Calculated properties

amorphous InGaZnO4, O atom (bonded to 2 Ga and 1 Zn at 1.84 to 1.97 Å), defect-free, quenched sample 2 / r²SCAN with semicore states (remark: such values missed their lab check; a learned potential made the glass) / C_Q (e²qQ/h) of ¹⁷O -4.86 MHz